Simulation summary

rutile GeO₂, Al-Al pair (AlGe–AlGe), charge -1, spin 1/2, about Cs symmetry, nucleus: Ge with 6 O at 1.84 to 1.97 Å, 1.97 Å from the atom with the most spin by DD-PBE0 on HSE06 geometries (remark: the isotropic part lacks core polarization) -> isotropic hyperfine coupling A_iso of the ⁷³Ge nucleus 7.99 MHz, ⁷³Ge dipolar hyperfine constant T (A∥ = a_iso + 2T) 0.31 MHz
diamond-cubic Ge [Fd-3m], As on Ge's site next to a vacancy of Ge, at the measured lattice, charge -2, spin 1/2, about Cs symmetry, nucleus: Ge with 4 Ge at 2.45 to 2.49 Å, 4.32 Å from the atom with the most spin, mean of 2 alike by DD-PBE0 on HSE06 geometries (remark: probably depends on the cell's size; sensitive to the k-mesh; the isotropic part lacks core polarization) -> isotropic hyperfine coupling A_iso of the ⁷³Ge nucleus -7.37 MHz, ⁷³Ge dipolar hyperfine constant T (A∥ = a_iso + 2T) -1.95 MHz
α-Al₂O₃, Ge-Hf pair (GeAl–HfAl), charge -1, spin 1/2, about C3 symmetry, nucleus: Ge with 3 O at 2.01 Å, part of the defect and with the most spin by HSE06 (remark: the isotropic part lacks core polarization) -> isotropic hyperfine coupling A_iso of the ⁷³Ge nucleus -167 MHz, ⁷³Ge dipolar hyperfine constant T (A∥ = a_iso + 2T) -30.6 MHz
zinc-blende Si₀.₅Ge₀.₅, Ta incorporated on the Si sublattice (TaSi), an ordered alloy, charge 0, spin 1/2, about D2d symmetry, nucleus: Ge with 4 Si at 2.39 to 2.40 Å, 6.07 Å from the atom with the most spin, mean of 8 alike by HSE06 (remark: the isotropic part lacks core polarization) -> isotropic hyperfine coupling A_iso of the ⁷³Ge nucleus -0.37 MHz, ⁷³Ge dipolar hyperfine constant T (A∥ = a_iso + 2T) -0.06 MHz
monoclinic ZrO₂, Ge-vacancy pair (GeZr–VO), charge -1, spin 1/2, on the O site with 3 Zr at a mean 2.09 Å, about C1 symmetry, nucleus: Ge with 2 O at 1.88 to 1.93 Å, part of the defect and with the most spin by PBEsol on HSE06 geometries (remark: the isotropic part lacks core polarization) -> isotropic hyperfine coupling A_iso of the ⁷³Ge nucleus -223 MHz, ⁷³Ge dipolar hyperfine constant T (A∥ = a_iso + 2T) -21.4 MHz
wurtzite AlN, Be-Ge pair (BeAl–GeAl), charge +1, spin 1/2, about C1 symmetry, nucleus: Ge with 4 N at 1.87 to 1.88 Å, part of the defect, 3.75 Å from the atom with the most spin by r²SCAN on HSE06 geometries (remark: the isotropic part lacks core polarization) -> isotropic hyperfine coupling A_iso of the ⁷³Ge nucleus 0.65 MHz, ⁷³Ge dipolar hyperfine constant T (A∥ = a_iso + 2T) -0.06 MHz